Calculated properties

r2SCAN + T-matrix and Boltzmann transport predicts that Se_O in MgO (with 1 × 10²⁰ cm⁻³ of charge-neutral defects) (remark: this method missed its lab check) has an average defect scattering rate of 2 THz phonons from the force-constant difference alone of 0.21 ns⁻¹, an average defect scattering rate of 3 THz phonons from the force-constant difference alone of 1.5 ns⁻¹, an average defect scattering rate of 4 THz phonons from the force-constant difference alone of 7.1 ns⁻¹, an average defect scattering rate of 6 THz phonons from the force-constant difference alone of 170 ns⁻¹, an average defect scattering rate of 8 THz phonons from the force-constant difference alone of 210 ns⁻¹ and an average defect scattering rate of 12 THz phonons from the force-constant difference alone of 240 ns⁻¹. r2SCAN + T-matrix and Boltzmann transport gives H_Si in Si (1E20 defects/cm3 of charge +1, H shifted off its lattice site (interstitial-like, adjacent vacancy), phonon scattering by carriers not included) (remark: this method missed its lab check on dopants that give free carriers; rough, as an atom is too loosely held to be harmonic) an average defect scattering rate of 1 THz phonons from the force-constant difference alone of 2.2 ns⁻¹, an average defect scattering rate of 1.5 THz phonons from the force-constant difference alone of 41 ns⁻¹, an average defect scattering rate of 2 THz phonons from the force-constant difference alone of 470 ns⁻¹, an average defect scattering rate of 3 THz phonons from the force-constant difference alone of 150 ns⁻¹, an average defect scattering rate of 4 THz phonons from the force-constant difference alone of 120 ns⁻¹ and an average defect scattering rate of 6 THz phonons from the force-constant difference alone of 130 ns⁻¹. PBEsol (partly with r2SCAN force constants) + T-matrix and Boltzmann transport gives Fe_i in 3C-SiC (+2 charge state, 1 × 10²⁰ defects per cm³, excluding phonon scattering by free carriers) (remark: the same calculation in r2SCAN missed its lab check on dopants that give free carriers; the defect's scattering is probably a little low) an average defect scattering rate of 2 THz phonons from the force-constant difference alone of 0.039 ns⁻¹, an average defect scattering rate of 3 THz phonons from the force-constant difference alone of 0.23 ns⁻¹, an average defect scattering rate of 4 THz phonons from the force-constant difference alone of 0.84 ns⁻¹, an average defect scattering rate of 6 THz phonons from the force-constant difference alone of 7.8 ns⁻¹, an average defect scattering rate of 8 THz phonons from the force-constant difference alone of 85 ns⁻¹ and an average defect scattering rate of 12 THz phonons from the force-constant difference alone of 110 ns⁻¹. r2SCAN + T-matrix and Boltzmann transport predicts that Ti on B's site in cubic BAs (F-43m) (neutral, 1 unpaired electron, Ti relaxed off the site, like an interstitial beside a vacancy, 1e20 defects/cm³) (remark: this method missed its lab check; leaves out scattering by the defect's spin or reorientation; rough, as its electronic state depends on the k-points) has an average defect scattering rate of 1.5 THz phonons from the force-constant difference alone of 2.8 ns⁻¹, an average defect scattering rate of 2 THz phonons from the force-constant difference alone of 18 ns⁻¹, an average defect scattering rate of 3 THz phonons from the force-constant difference alone of 210 ns⁻¹, an average defect scattering rate of 4 THz phonons from the force-constant difference alone of 150 ns⁻¹, an average defect scattering rate of 6 THz phonons from the force-constant difference alone of 150 ns⁻¹ and an average defect scattering rate of 8 THz phonons from the force-constant difference alone of 120 ns⁻¹. PBEsol (partly with r2SCAN force constants) + T-matrix and Boltzmann transport predicts that Ca on Si's site in beta-Si3N4 (P63/m) (charge -2, no free-carrier scattering, 1e20 defects/cm³) (remark: the same calculation in r2SCAN missed its lab check on dopants that give free carriers; the defect's scattering is probably a little low; this method makes the pure crystal's conductivity far too high) has an average defect scattering rate of 2 THz phonons from the force-constant difference alone of 12 ns⁻¹, an average defect scattering rate of 3 THz phonons from the force-constant difference alone of 180 ns⁻¹, an average defect scattering rate of 4 THz phonons from the force-constant difference alone of 220 ns⁻¹, an average defect scattering rate of 6 THz phonons from the force-constant difference alone of 250 ns⁻¹, an average defect scattering rate of 8 THz phonons from the force-constant difference alone of 200 ns⁻¹ and an average defect scattering rate of 12 THz phonons from the force-constant difference alone of 140 ns⁻¹. HSE06 (partly with r2SCAN force constants) + T-matrix and Boltzmann transport predicts that C on Sb's site in AlSb (F-43m) (charge -1, no free-carrier scattering, 1e20 defects/cm³) (remark: the same calculation in r2SCAN missed its lab check on dopants that give free carriers; the defect's scattering is probably a little low) has an average defect scattering rate of 0.5 THz phonons from the force-constant difference alone of 0.017 ns⁻¹, an average defect scattering rate of 1 THz phonons from the force-constant difference alone of 0.50 ns⁻¹, an average defect scattering rate of 1.5 THz phonons from the force-constant difference alone of 5.7 ns⁻¹, an average defect scattering rate of 2 THz phonons from the force-constant difference alone of 33 ns⁻¹ and an average defect scattering rate of 3 THz phonons from the force-constant difference alone of 120 ns⁻¹. PBEsol (partly with r2SCAN force constants) + T-matrix and Boltzmann transport gives Er on In's site in zinc-blende InP (F-43m) (neutral, 1e20 defects/cm³) (remark: the same calculation in r2SCAN missed its lab check) an average defect scattering rate of 0.5 THz phonons from the force-constant difference alone of 0.14 ns⁻¹, an average defect scattering rate of 1 THz phonons from the force-constant difference alone of 4.1 ns⁻¹, an average defect scattering rate of 1.5 THz phonons from the force-constant difference alone of 52 ns⁻¹, an average defect scattering rate of 2 THz phonons from the force-constant difference alone of 33 ns⁻¹ and an average defect scattering rate of 3 THz phonons from the force-constant difference alone of 1.2 ns⁻¹. HSE06 (partly with r2SCAN force constants) + T-matrix and Boltzmann transport gives Fe_Al in AlAs (neutral charge state, spin moment 5 μB, defect density 1×10²⁰ cm⁻³) (remark: the same calculation in r2SCAN missed its lab check; leaves out scattering by the defect's spin or reorientation) an average defect scattering rate of 0.5 THz phonons from the force-constant difference alone of 0.013 ns⁻¹, an average defect scattering rate of 1 THz phonons from the force-constant difference alone of 0.22 ns⁻¹, an average defect scattering rate of 1.5 THz phonons from the force-constant difference alone of 1.2 ns⁻¹, an average defect scattering rate of 2 THz phonons from the force-constant difference alone of 5.0 ns⁻¹, an average defect scattering rate of 3 THz phonons from the force-constant difference alone of 21 ns⁻¹ and an average defect scattering rate of 4 THz phonons from the force-constant difference alone of 26 ns⁻¹. HSE06 (partly with r2SCAN force constants) + T-matrix and Boltzmann transport gives H_N in c-BN (q = +1, S = 1/2, n_def = 1 × 10²⁰ cm⁻³, no scattering by free electrons or holes) (remark: the same calculation in r2SCAN missed its lab check on dopants that give free carriers; the defect's scattering is probably a little low; leaves out scattering by the defect's spin or reorientation; from a small supercell, whose images affect the defect strongly) an average defect scattering rate of 3 THz phonons from the force-constant difference alone of 1.6 ns⁻¹, an average defect scattering rate of 4 THz phonons from the force-constant difference alone of 9.7 ns⁻¹, an average defect scattering rate of 6 THz phonons from the force-constant difference alone of 410 ns⁻¹, an average defect scattering rate of 8 THz phonons from the force-constant difference alone of 47 ns⁻¹, an average defect scattering rate of 12 THz phonons from the force-constant difference alone of 220 ns⁻¹ and an average defect scattering rate of 16 THz phonons from the force-constant difference alone of 160 ns⁻¹. HSE06 (partly with r2SCAN force constants) + T-matrix and Boltzmann transport predicts that Cr_Al in α-Al2O3 (R-3c, #167) (neutral charge state, spin moment 3 μB, defect density 1×10²⁰ cm⁻³) (remark: the same calculation in r2SCAN missed its lab check; leaves out scattering by the defect's spin or reorientation) has an average defect scattering rate of 2 THz phonons from the force-constant difference alone of 0.053 ns⁻¹, an average defect scattering rate of 3 THz phonons from the force-constant difference alone of 0.27 ns⁻¹, an average defect scattering rate of 4 THz phonons from the force-constant difference alone of 0.85 ns⁻¹, an average defect scattering rate of 6 THz phonons from the force-constant difference alone of 4.1 ns⁻¹, an average defect scattering rate of 8 THz phonons from the force-constant difference alone of 10 ns⁻¹ and an average defect scattering rate of 12 THz phonons from the force-constant difference alone of 33 ns⁻¹. PBEsol (partly with r2SCAN force constants) + T-matrix and Boltzmann transport gives W_i in cubic diamond (C) (with 1 × 10²⁰ cm⁻³ of charge-neutral defects) (remark: the same calculation in r2SCAN missed its lab check; from a small supercell, whose images affect the defect strongly) an average defect scattering rate of 4 THz phonons from the force-constant difference alone of 0.46 ns⁻¹, an average defect scattering rate of 6 THz phonons from the force-constant difference alone of 2.4 ns⁻¹, an average defect scattering rate of 8 THz phonons from the force-constant difference alone of 8.1 ns⁻¹, an average defect scattering rate of 12 THz phonons from the force-constant difference alone of 67 ns⁻¹, an average defect scattering rate of 16 THz phonons from the force-constant difference alone of 200 ns⁻¹ and an average defect scattering rate of 24 THz phonons from the force-constant difference alone of 150 ns⁻¹. PBEsol (partly with r2SCAN force constants) + T-matrix and Boltzmann transport predicts that Sn_Zn in ZnO (+2 charge state, 1 × 10²⁰ defects per cm³, excluding phonon scattering by free carriers) (remark: the same calculation in r2SCAN missed its lab check on dopants that give free carriers; the defect's scattering is probably a little low; the change in the bonds probably reaches beyond the atoms calculated; the longest shear waves are probably too slow) has an average defect scattering rate of 0.5 THz phonons from the force-constant difference alone of 0.044 ns⁻¹ and an average defect scattering rate of 1 THz phonons from the force-constant difference alone of 0.56 ns⁻¹. r2SCAN + T-matrix and Boltzmann transport gives Mn_Ge in zinc-blende Ge0.5Si0.5 (ordered supercell, q = 0, 3 unpaired spins, defect density 1e20 cm⁻³) (remark: this method missed its lab check; leaves out scattering by the defect's spin or reorientation; rough, as its electronic state depends on the k-points; the real, disordered material conducts heat much less well) an average defect scattering rate of 0.5 THz phonons from the force-constant difference alone of 0.36 ns⁻¹, an average defect scattering rate of 1 THz phonons from the force-constant difference alone of 11 ns⁻¹, an average defect scattering rate of 1.5 THz phonons from the force-constant difference alone of 270 ns⁻¹, an average defect scattering rate of 2 THz phonons from the force-constant difference alone of 160 ns⁻¹, an average defect scattering rate of 3 THz phonons from the force-constant difference alone of 110 ns⁻¹ and an average defect scattering rate of 4 THz phonons from the force-constant difference alone of 80 ns⁻¹. HSE06 (partly with r2SCAN force constants) + T-matrix and Boltzmann transport gives Li_i in bixbyite In2O3 (+1 charge state, 1 × 10²⁰ defects per cm³, excluding phonon scattering by free carriers) (remark: the same calculation in r2SCAN missed its lab check on dopants that give free carriers; the defect's scattering is probably a little low) an average defect scattering rate of 0.5 THz phonons from the force-constant difference alone of 0.0097 ns⁻¹, an average defect scattering rate of 1 THz phonons from the force-constant difference alone of 0.17 ns⁻¹, an average defect scattering rate of 1.5 THz phonons from the force-constant difference alone of 0.97 ns⁻¹, an average defect scattering rate of 2 THz phonons from the force-constant difference alone of 3.7 ns⁻¹, an average defect scattering rate of 3 THz phonons from the force-constant difference alone of 46 ns⁻¹ and an average defect scattering rate of 4 THz phonons from the force-constant difference alone of 57 ns⁻¹. r2SCAN + T-matrix and Boltzmann transport gives Ga_Al in AlN (with 1 × 10²⁰ cm⁻³ of charge-neutral defects) (remark: this method missed its lab check) an average defect scattering rate of 2 THz phonons from the force-constant difference alone of 0.0065 ns⁻¹, an average defect scattering rate of 3 THz phonons from the force-constant difference alone of 0.033 ns⁻¹, an average defect scattering rate of 4 THz phonons from the force-constant difference alone of 0.11 ns⁻¹, an average defect scattering rate of 6 THz phonons from the force-constant difference alone of 1.0 ns⁻¹, an average defect scattering rate of 8 THz phonons from the force-constant difference alone of 8.8 ns⁻¹ and an average defect scattering rate of 12 THz phonons from the force-constant difference alone of 6.3 ns⁻¹. HSE06 (partly with r2SCAN force constants) + T-matrix and Boltzmann transport gives Sn on As's site in zinc-blende GaAs (F-43m) (charge -1, no free-carrier scattering, 1e20 defects/cm³) (remark: the same calculation in r2SCAN missed its lab check on dopants that give free carriers; the defect's scattering is probably a little low) an average defect scattering rate of 0.5 THz phonons from the force-constant difference alone of 0.0070 ns⁻¹, an average defect scattering rate of 1 THz phonons from the force-constant difference alone of 0.14 ns⁻¹, an average defect scattering rate of 1.5 THz phonons from the force-constant difference alone of 1.3 ns⁻¹, an average defect scattering rate of 2 THz phonons from the force-constant difference alone of 24 ns⁻¹, an average defect scattering rate of 3 THz phonons from the force-constant difference alone of 25 ns⁻¹ and an average defect scattering rate of 4 THz phonons from the force-constant difference alone of 0.78 ns⁻¹. HSE06 (partly with r2SCAN force constants) + T-matrix and Boltzmann transport predicts that P_N in GaN (with 1 × 10²⁰ cm⁻³ of charge-neutral defects) (remark: the same calculation in r2SCAN missed its lab check) has an average defect scattering rate of 1 THz phonons from the force-constant difference alone of 0.021 ns⁻¹, an average defect scattering rate of 1.5 THz phonons from the force-constant difference alone of 0.12 ns⁻¹, an average defect scattering rate of 2 THz phonons from the force-constant difference alone of 0.44 ns⁻¹, an average defect scattering rate of 3 THz phonons from the force-constant difference alone of 3.9 ns⁻¹, an average defect scattering rate of 4 THz phonons from the force-constant difference alone of 40 ns⁻¹ and an average defect scattering rate of 6 THz phonons from the force-constant difference alone of 39 ns⁻¹. HSE06 (partly with r2SCAN force constants) + T-matrix and Boltzmann transport gives As_Ga in monoclinic Ga2O3 (Ga(oct) site, charge state 0, [defect] = 1 × 10²⁰ cm⁻³) (remark: the same calculation in r2SCAN missed its lab check; the longest shear waves are probably too slow) an average defect scattering rate of 1 THz phonons from the force-constant difference alone of 0.13 ns⁻¹. HSE06 (partly with r2SCAN force constants) + T-matrix and Boltzmann transport gives Rh_Ge in Ge (-1 charge state, 1 × 10²⁰ defects per cm³, excluding phonon scattering by free carriers) (remark: the same calculation in r2SCAN missed its lab check on dopants that give free carriers; rough, as its electronic state depends on the k-points; rough, as an atom is too loosely held to be harmonic; the force constants are rough) an average defect scattering rate of 0.5 THz phonons from the force-constant difference alone of 8.6 ns⁻¹, an average defect scattering rate of 1 THz phonons from the force-constant difference alone of 200 ns⁻¹, an average defect scattering rate of 1.5 THz phonons from the force-constant difference alone of 27 ns⁻¹, an average defect scattering rate of 2 THz phonons from the force-constant difference alone of 48 ns⁻¹, an average defect scattering rate of 3 THz phonons from the force-constant difference alone of 68 ns⁻¹ and an average defect scattering rate of 4 THz phonons from the force-constant difference alone of 19 ns⁻¹. HSE06 (partly with r2SCAN force constants) + T-matrix and Boltzmann transport gives Fe_In in ZnInGaO4 (R3m, #160) (ordered approximant, q = +2 defect with 3 unpaired e⁻, 1E20 defects/cc, free-carrier scattering not included) (remark: the same calculation in r2SCAN missed its lab check on dopants that give free carriers; the defect's scattering is probably a little low; leaves out scattering by the defect's spin or reorientation; the change in the bonds probably reaches beyond the atoms calculated; the real, disordered material conducts heat much less well) an average defect scattering rate of 0.5 THz phonons from the force-constant difference alone of 0.034 ns⁻¹, an average defect scattering rate of 1 THz phonons from the force-constant difference alone of 0.46 ns⁻¹, an average defect scattering rate of 1.5 THz phonons from the force-constant difference alone of 2.3 ns⁻¹, an average defect scattering rate of 2 THz phonons from the force-constant difference alone of 8.3 ns⁻¹, an average defect scattering rate of 3 THz phonons from the force-constant difference alone of 61 ns⁻¹ and an average defect scattering rate of 4 THz phonons from the force-constant difference alone of 88 ns⁻¹. r2SCAN + T-matrix and Boltzmann transport predicts that Ru_B in zinc-blende BP (F-43m, #216) (+1 charge state, 1 × 10²⁰ defects per cm³, excluding phonon scattering by free carriers) (remark: this method missed its lab check on dopants that give free carriers) has an average defect scattering rate of 1.5 THz phonons from the force-constant difference alone of 0.026 ns⁻¹, an average defect scattering rate of 2 THz phonons from the force-constant difference alone of 0.083 ns⁻¹, an average defect scattering rate of 3 THz phonons from the force-constant difference alone of 0.44 ns⁻¹, an average defect scattering rate of 4 THz phonons from the force-constant difference alone of 1.6 ns⁻¹, an average defect scattering rate of 6 THz phonons from the force-constant difference alone of 42 ns⁻¹ and an average defect scattering rate of 8 THz phonons from the force-constant difference alone of 120 ns⁻¹. r2SCAN + T-matrix and Boltzmann transport gives In on Sn's site in rutile SnO2 (P42/mnm) (charge -1, no free-carrier scattering, 1e20 defects/cm³) (remark: this method missed its lab check on dopants that give free carriers; the defect's scattering is probably a little low) an average defect scattering rate of 1.5 THz phonons from the force-constant difference alone of 0.11 ns⁻¹, an average defect scattering rate of 2 THz phonons from the force-constant difference alone of 0.43 ns⁻¹, an average defect scattering rate of 3 THz phonons from the force-constant difference alone of 13 ns⁻¹, an average defect scattering rate of 4 THz phonons from the force-constant difference alone of 16 ns⁻¹, an average defect scattering rate of 6 THz phonons from the force-constant difference alone of 24 ns⁻¹ and an average defect scattering rate of 8 THz phonons from the force-constant difference alone of 41 ns⁻¹.